Simulation summary

r2SCAN predicts that interstitial O in amorphous In-Ga-Zn oxide (In:Ga:Zn = 2:3:1) (charge -2, as an oxide ion, with O bonded to Ga at 1.89 Å, Ga at 1.91 Å, In at 2.29 Å, In at 2.37 Å) (remark: a learned potential made the glass) has a highest harmonic wavenumber of the defect's atoms, with the host held of 632 cm-1 and a Bader charge of that O of -1.33 e. r²SCAN+rVV10 predicts that EtSH adsorbed on Si0.5Ge0.5(100), with OH on each dimer's Si and H on its Ge, on alternate sides of the row (non-dissociative adsorption, θ = 0.82 nm⁻²) (remark: one random arrangement of the alloy) has a shortest hydrogen bond (O-H···S, from the surface's H to the acceptor) of 2.24 Å and a largest change in S-C bond length on adsorption of 0.010 Å. r²SCAN ΔSCF predicts that an O atom (neighbours Ga at 1.84 Å (which has 4 O), Zn at 1.98 Å (4 O), Zn at 2.05 Å (3 O), Zn at 2.08 Å (4 O); 2.99 Å from the defect) at an O vacancy holding two H (charge 0; as two H on metals; the missing O was bonded to 1 In, 1 Ga and 2 Zn; nearest metals Zn at 2.0 Å, Zn at 2.0 Å, Ga at 2.5 Å, In at 2.8 Å and Zn at 3.1 Å) in In-Ga-Zn oxide (amorphous, 2:1:2 metal atomic ratio) (remark: not checked against measurements; a learned potential made the glass; includes a lasting rearrangement of the glass) has a core-level O 1s binding-energy shift (relative to its element's mean in the defect-free film) of 0.74 eV. HSE06 gives S_Sn defect in a free-standing 1T-SnS2 monolayer (remark: such sites, shapes and spins missed their lab check) a net spin moment (charge +2) of 0.0 μB, a net spin moment (charge +1) of 1 μB, a net spin moment (charge 0) of 0.0 μB, a net spin moment (charge -1) of 1 μB and a net spin moment (charge -2) of 0.0 μB. HSE06 on r²SCAN geometries predicts that an O atom (bonded to 1 In and 2 Ga; 2.81 Å from the defect) at interstitial H (charge -1; as a hydroxyl; nearest metals Ga at 2.4 Å, Zn at 2.5 Å, In at 3.1 Å, Ga at 3.4 Å and Zn at 3.7 Å) in In-Ga-Zn oxide (amorphous, 1:3:2 metal atomic ratio) (remark: such values missed their lab check; a learned potential made the glass; it may ionize in a larger cell; metals trap two of the electrons, and in HSE06 such forms are almost never as stable as charge +1) has a quadrupole coupling C_Q of ¹⁷O of 4.50 MHz. r²SCAN+rVV10 gives the reaction [C2H3O2]* + Ru(tmm)(CO)3 → [C2H3O2]Ru(tmm)(CO)2* + CO (Ru(tmm)(CO)3 = tricarbonyl(trimethylenemethane)ruthenium) at a full inhibitor layer of acetic acid (bound by AcOH → C2H3O2* + ½ H2; 7.4 per nm²), less one molecule per cell, on bare W(110) surface (1.48 nm² supercell) (remark: not checked against measurements; a lower path may exist; an unconfirmed saddle) a transition-state energy (relative to the separated reactants) of 2.13 eV and an activation barrier (from the adsorbed state) of 2.47 eV. ωB97M-V//r²SCAN+rVV10 predicts that an inhibitor layer of butyltrihydroxysilane (bound by Si(nBu)(OH)3 + OH* → SiC4H11O3* + H2O) on non-crystalline HfO2 with 6.7 surface OH groups per square nanometer (1.19 nm² supercell) (remark: r2SCAN+rVV10 missed its lab check on layers' densities and losses; one patch of a glass that a learned potential made; sensitive to the site; some protons have moved) has a reaction energy per added molecule (from 0 to 0.8 per nm²) of -1.50 eV, a reaction energy per added molecule (from 0.8 to 1.7 per nm²) of -1.32 eV, a reaction energy per added molecule (from 1.7 to 2.5 per nm²) of -1.07 eV, a reaction energy per added molecule (from 2.5 to 3.3 per nm²) of -1.05 eV, a reaction energy per added molecule (from 3.3 to 4.2 per nm²) of -0.61 eV and a reaction energy per added molecule (from 4.2 to 5 per nm²) of -0.15 eV. harmonic transition-state theory on r²SCAN+rVV10//rev-vdW-DF2 predicts that the reaction Ir(acac)2* → Ir(CH3C(O)CHC(CH2)O)(acac)* + H* on Al/Ir-terminated IrAl(110) (acac: acetylacetonate) (remark: the same calculation in rev-vdW-DF2 missed its lab check on barriers) has a log10 of the forward rate constant in s⁻¹ (200 °C) of 9.5, a log10 of the forward rate constant in s⁻¹ (300 °C) of 10.0, a log10 of the forward rate constant in s⁻¹ (400 °C) of 10.4 and a log10 of the backward rate constant in s⁻¹ (300 °C, per site at unit coverages) of 1.6. transition-state theory on rev-vdW-DF2//r²SCAN+rVV10 (no better than guessing on published processes) gives the initial uptake of TaCl5 with no inhibitor on pair of bare Mo(110) and, as its reference, amorphous SiO2 with 4.1 OH/nm² (precursor partial pressure 10 Pa) (remark: this method missed its lab check on sticking probabilities; first steps on ideal surfaces, not a film's selectivity; one patch of a glass that a learned potential made; the slab has a lower form; this approach missed its lab check on selectivity; uptake on Mo(110) may be too high) a log10 of the uptake rate on Mo(110) over that on SiO2 (250 °C) of 0.4, a log10 of the uptake rate on Mo(110) over that on SiO2 (400 °C) of 0.8 and a log10 of the uptake rate on Mo(110) over that on SiO2 (550 °C) of 1.0. PBEsol at r²SCAN's lattice gives N replacing O neighboring Zn on the Ga site in Ga1 In1 O4 Zn1 (P2/m) (Ga and Zn ordered in rows, charge +3, C1 symmetry, local vibrational mode: the 3rd highest of 3, mostly of atoms other than the defect's N) (remark: its lab check passed, but had no case like this; may lie within the host's longitudinal optical band) a harmonic wavenumber of 719 cm-1. transition-state theory on optB88-vdW//r²SCAN+rVV10 gives the reaction O-H* + MoOCl4 → O-MoOCl3* + HCl at a full inhibitor layer of ethanol (bound by EtOH + OH* → C2H5O* + H2O; 3.4 per nm²) on amorphous SiO2 with 4.1 OH per nm² (1.45 nm² cell, gas at 10 Pa) (remark: not checked against measurements; one patch of a glass that a learned potential made; the slab has a lower form; with estimated vibrations) a log10 of the net rate per site in s⁻¹, ignoring competing reactions (250 °C) of -10.9, a log10 of the net rate per site in s⁻¹, ignoring competing reactions (400 °C) of -8.7 and a log10 of the net rate per site in s⁻¹, ignoring competing reactions (550 °C) of -7.3. transition-state theory on rev-vdW-DF2//r²SCAN+rVV10 (no better than guessing on published processes) gives the initial uptake of (cyclopentadienyl)tris(dimethylamido)hafnium after the inhibitor HCOOH (100 Pa; a layer with a one-molecule gap in each cell wherever it stays) on pair of bare Cu(111) and, as its reference, amorphous HfO2 with 6.7 OH/nm² (precursor partial pressure 10 Pa) (remark: this method missed its lab check on sticking probabilities; first steps on ideal surfaces, not a film's selectivity; one patch of a glass that a learned potential made; the limits are for a further step that takes 1 s or no time; this approach missed its lab check on selectivity; uptake on HfO2 is rough) a lower limit of log10 of the uptake rate on Cu(111) over that on HfO2 (350 °C) of 6.6 and a upper limit of log10 of the uptake rate on Cu(111) over that on HfO2 (350 °C) of 12.9.